DFT results

r2SCAN with semicore states run on amorphous InGaZnO4, O atom (bonded to 1 In, 1 Ga and 2 Zn at 1.84 to 2.27 Å), defect-free, quenched sample 2 (remark: such values missed their lab check; a learned potential made the glass) finished: quadrupole coupling C_Q of ¹⁷O = -3.08 MHz